amorphous Ga-Zn-O with Ga:Zn = 1:5, O atom (bonded to 1 Ga and 2 Zn; 3.76 Å from the defect) at an O vacancy holding one H (charge +1; as H on metal; the missing O was bonded to 1 Ga and 3 Zn; nearest metals Zn at 1.9 Å, Ga at 2.0 Å, Zn at 2.0 Å, Zn at 2.4 Å and Zn at 3.1 Å)
functional: LAK on r²SCAN geometries
remark: such values missed their lab check; a learned potential made the glass
¹⁷O quadrupolar coupling constant C_Q: 4.96 MHz